First-principles data

Q: What does r2SCAN ΔSCF on r2SCAN+rVV10 geometries give for a surface Al atom (bonded to 6 O; 1.3 Å below the surface's top heavy atom; one of 7 alike) of clean α-Al2O3(0001) slab (remark: its calibration, in a metal, may not carry over)?
A: The aluminum 2p3/2 ionisation energy referred to the vacuum level and calibrated against one measured line is 78.65 eV.

Q: What does r2SCAN ΔSCF on r2SCAN+rVV10 geometries give for a surface Al atom (bonded to 6 Ni and 4 Al, and to C of the adsorbate; level with the adsorbate-free surface's top heavy atom) beside reacted GaEt3 (split into C4H10Ga (on Al and Ni) and C2H5 (on Al and Ni)) on pristine NiAl (110) facet (at a coverage of 1.08/nm²) (remark: its lab check passed, but had no case like this; its calibration, in a metal, may not carry over; other products may be lower)?
A: The Fermi-referenced Al 2p3/2 XPS binding energy calibrated to a single measured peak is 72.47 eV.